DFT (r2SCAN) predicts that the (103) surface of Ba2YO4 [I4/mmm] (another cut) has a surface energy of 0.88 J/m2.

r2SCAN+U predicts that WMoO6 [P-1, No. 2] has a formation energy from the elements of -2.04 eV atom⁻¹.